Computed values

Within PET-MAD-S 1.6 (machine-learned potential), cubic Zn₃MgLa₄ in Im3̄m is found to have a formation energy of -0.2 eV per atom.